Calculated properties

Formula  Space group  Method  Volume per atom [Å³/atom]
BAlSb2  R3m  GGA-PBE  24.1
Zr5Al2C3  R-3m  GGA-PBE  16.7